Calculated properties

Within ωB97M-V//ωB97X-D3(BJ), the gas-phase dissociation SiBr(OMe)3⁺ → Si(OMe)3 + Br⁺ (remark: not checked against measurements) is found to have a D(0 K) of 6.33 eV.